WMoGe2, (11-20)-oriented slab, approx. thickness 10 Å, As instead of the outermost Ge by LDA -> work function φ 4.51 eV
Ta2Ge [No. 62], (100) facet, slab thickness = 6.8 Å by r2SCAN -> work function φ 3.46 eV
CuIn3 [No. 11], (110) facet, slab thickness = 10.6 Å by optPBE-vdW -> work function φ 4.08 eV
PtNiO2, (11-20)-oriented slab, about 7 Å thick, orientation given in the ordered crystal's axes, with cobalt in place of the outermost nickel by HSE06 (remark: doubtful) -> work function φ 4.85 eV
TiAuAl [No. 194], (11-20) facet, slab thickness = 8.8 Å by PBEsol -> work function φ 4.67 eV
ZrRhAs [No. 189], (10-10) facet, slab thickness = 5.7 Å by PBEsol (remark: doubtful: the cells may differ in a second way, such as a distortion that only some of them made, so their differences needn't come from the stated change) -> work function φ 3.72 eV
CaInN, (100)-oriented slab, about 11 Å thick, orientation given in the ordered crystal's axes, with thallium in place of the outermost indium by HISS -> work function φ 3.33 eV
FeCoNi2 [P-3m1], (11-20) surface, 3.7 Å film by PBEsol -> work function φ 4.53 eV
Nb8Au [No. 139], (100) facet, slab thickness = 4.8 Å by PBEsol -> work function φ 3.71 eV
Fe10Si, (100)-oriented slab, with a thickness of about 10 Å by optB88-vdW -> work function φ 3.84 eV
CaTiIr2Ge [No. 119], (100) facet, slab thickness = 4.0 Å by r2SCAN+D3(BJ)+SOC -> work function φ 3.50 eV
Mg2Ge [No. 189], (10-10) facet, slab thickness = 12.3 Å by HSE12 -> work function φ 3.56 eV
Co3PtNi2 [No. 12], (110) facet, slab thickness = 9.7 Å by r2SCAN+rVV10 -> work function φ 4.59 eV
LaScNiS3 [No. 11], (010) facet, slab thickness = 9.3 Å by PBEsol -> work function φ 4.19 eV
SrIn2Bi [No. 59], (001) facet, slab thickness = 15.2 Å by r2SCAN+SOC -> work function φ 3.19 eV
ZrMoGe [Pnma], (100) surface, 14.0 Å film by r2SCAN+rVV10 -> work function φ 3.15 eV